Computed values

YAgSe2 (space group P2/m) by PBEsol → formation energy -1.20 eV per atom